trigonal Al₅GaIn₂N₈ (No. 156), biaxially strained by -0.8% in the (0001) plane by PBE -> hole mass (harmonic mean over directions) 0.770 m_e, energy relative to the unstrained cell 1.820 meV/atom, mean in-plane stress, positive in tension -2.927 GPa